Calculated properties

Calculations on the reaction Ir(CH2CHCH2)3* + O* → Ir(CH2CHCH2)2(CH2CCH2)* + OH* on the Ir(111) surface with RPBE//rev-vdW-DF2 (remark: a lower path, on which other bonds change too, may exist) yield an activation barrier from the separately adsorbed reactants of 1.25 eV.

With rev-vdW-DF2, we obtain for Ru(C2H5)* + H* → Ru* + C2H6* on Ru(10-15) (remark: this method missed its lab check) an activation barrier from the separately adsorbed reactants of 1.23 eV.

Calculations on Mo(CH2CHCH2)* + O* → Mo* + CH2CH(CH2)O* on Mo(321) with optB88-vdW//rev-vdW-DF2 (remark: the same calculation in rev-vdW-DF2 missed its lab check; the saddle is only one stage's, and another may be higher; DFT didn't follow the whole path) yield an activation barrier from the separately adsorbed reactants of 2.61 eV.

With rev-vdW-DF2, we obtain for the reaction NH2* + O* → NH* + OH* on the Rh(211) surface (remark: this method missed its lab check) an activation barrier from the separately adsorbed reactants of 1.10 eV.